| Crystal | Space group | Functional | Bulk elastic modulus [GPa] |
|---|---|---|---|
| InGaAl2BSb5 | Cm | PET-MAD-S 1.6 (machine-learned potential) | 55 |
| Y5ScAl4 | P4/mmm | PET-MAD-S 1.6 (machine-learned potential) | 56 |
| Sr2MgPt2Sn3 | Cm | PET-OMat-S (machine-learned potential) | 55 |
| MgFeRhPt | F-43m | PET-OMat-S (machine-learned potential) | 153 |